According to r²SCAN, intermetallic Ba₂Rh₂Sn [C2/c, no. 15] has an avg. Bader charge (Ba) of 1.13 e, an avg. Bader charge (Rh) of -1.02 e and an avg. Bader charge (Sn) of -0.21 e. According to r2SCAN+rVV10, Y₂AgSe (yttrium silver selenide) [R3̄m, no. 166] has a resistivity–mean free path product along the worst axis of 24.7 ×10⁻¹⁶ Ω m².